Compound & Symmetry & System & Functional & Remark & Result \\
\hline
lead(II) titanate & Pm & Bi replacing Pb, 1 in 6 & LDA & doubtful & net spin magnetic moment per cell 0.000 Bohr magnetons; largest local magnetic moment (spin contribution) 0.000 Bohr magnetons \\
ordered Sn$_{0.5}$Ge$_{0.5}$BrI & P2/m & - & rVV10 & - & lattice parameter a 6.636 Å; unit-cell parameter b 4.290 Å; lattice constant c 7.470 Å; calculated density 4.725 g/cm³; average nearest-neighbor distance ⟨d$_{NN}$⟩ 2.976 Å; β angle of the conventional unit cell 91.35 degrees \\
ordered GaAl$_{0.5}$In$_{0.5}$AsBi & Pm & - & r²SCAN & doubtful: it includes the strain energy of another functional's geometry & formation energy -0.20 eV per atom \\
Ga3NAs2 & P3m1 & (11-20) surface, 3.7 Å film & GGA-PBE & - & E$_{vac}$ − E$_{VBM}$ 5.38 eV \\
Ta2WSi6 & C222 & (001) surface, 6.5 Å film & GGA-PBE & - & electron work function 4.05 eV \\
Ga$_{3}$AsN$_{2}$ & Cmc2$_{1}$ & neutral Ga self-interstitial, 36-atom cell, from the pure elements & r²SCAN & - & ΔE$_{f}$ 5.73 eV \\
ordered GaTe$_{0.5}$Se$_{0.5}$ & P$\bar{3}$m1 & nanosheet, 1 layer & PBE+D4 & - & cleaving energy 0.35 J m-2 \\
(11$\bar{2}$0)-oriented Sc$_{2}$CSe surface & R3m & 5.7 Å film & r²SCAN & - & E$_{vac}$ − E$_{VBM}$ 3.69 eV \\
(11$\bar{2}$0)-oriented InGaAlSb$_{3}$ surface & P3m1 & 9.0 Å film & LDA & - & E$_{vac}$ − E$_{VBM}$ 4.77 eV \\
PtSn$_{4}$ & Ccce & - & GGA-PBE & - & mean density of states in a window of roughly ±0.2 eV centred on E$_{F}$ 0.334 states/eV per atom \\
Ge$_{2}$C$_{3}$ & R3m & nanosheet, 1 layer & rev-vdW-DF2 & doubtful & cleaving energy 0.47 J m-2 \\
(110)-oriented LiAgCl$_{2}$ surface & P4/mmm & 5.3 Å film & RPBE & - & calculated band-gap energy 1.88 eV \\
AlBSb$_{2}$ & P$\bar{4}$m2 & Si replacing B, 1 in 8 & GGA-PBEsol & - & ΔE$_{sub}$ -0.41 eV \\
(10$\bar{1}$0)-oriented Ti$_{3}$CN$_{2}$ surface & P$\bar{3}$m1 & 5.2 Å film & optB88-vdW & - & calculated band-gap energy 0.00 eV \\
cobalt monoaluminide & - & thin (110)-oriented layer, about 8 Å thick & RPBE & - & electron work function 4.75 eV \\
(100)-oriented B$_{3}$Al$_{2}$As$_{5}$ surface & C2 & 8.2 Å film & r²SCAN & - & electron affinity (EA) 3.90 eV \\